Within r2SCAN+rVV10 on rescaled r2SCAN geometries, one F atom captured by the N monovacancy in tetragonal Ti₂CN (No. 141) (remark: not checked against measurements; the lowest interstitial has a host atom off its site, which may take a high barrier to reach; in the undisturbed crystal it would dissolve less, bind to vacancies much more strongly and perhaps move faster) is found to have a log10 of the vacancy concentration per host atom required to trap 50% of the F at 100 °C of -70.5, a log10 of the vacancy concentration per host atom required to trap 50% of the F at 400 °C of -39.1 and a log10 of the vacancy concentration per host atom required to trap 50% of the F at 800 °C of -24.5.